First-principles data

Crystal  Space group  Method  L*  CIELAB red-green coordinate a*  Color parameter b*  Chroma in the CIE L*a*b* colour space
DyNiGa₄  Cmcm, #63  r²SCAN  82  1  0.00  1
ScMgAgIn  F4̄3m, #216  r²SCAN  71  10  -1  10